monoclinic magnesium iodate (#4) was studied in r2SCAN meta-GGA, where its net moment equals 0.00 μB/atom. tetragonal lithium hexafluorosilicate (#136) was studied in r2SCAN meta-GGA, where its net moment equals 0.00 μB/atom. rhombohedral Ba-Ni-Zn compound BaNi₂Zn (#166) was studied in r2SCAN meta-GGA, where its net moment equals 0.00 μB/atom. tetragonal Gd₃Co₂P₅ (gadolinium cobalt phosphide) (#139) was studied in r2SCAN meta-GGA (remark: the magnetic order is undecided), where its net moment equals 0.55 μB/atom. Within HSE06+D3, orthorhombic CdGa₂Se₂S₂ (#42) is found to have a net moment of 0.00 μB/atom. rock-salt calcium selenide was studied in r²SCAN+rVV10, where its net moment equals 0.00 μB/atom. Within r²SCAN+rVV10, cubic thorium diselenide (#225) is found to have a net moment of 0.00 μB/atom. Within r2SCAN meta-GGA, hexagonal Cs-Pt-Tl compound CsPt₃Tl₅ (#191) is found to have a net moment of 0.00 μB/atom.